Crystal, Case, Theory, Remark, Molecular desorption activation energy from the local Arrhenius slope at 250 °C [eV], log10(k_des/s⁻¹) for molecular desorption at 150 °C, log10(k_des/s⁻¹) for molecular desorption at 250 °C, log10(k_des/s⁻¹) for molecular desorption at 350 °C
clean W(110) surface, "isopropoxodimethylaluminium adsorbed on a full inhibitor layer of butanethiol (bound by BuSH → C4H9* + S* + ½ H2; 2.7 per nm²), less one molecule per cell,, 1.48 nm² supercell", transition-state theory on rev-vdW-DF2//r2SCAN+rVV10, not checked against measurements; with estimated vibrations, 2.07, -4.8, 0.0, 3.2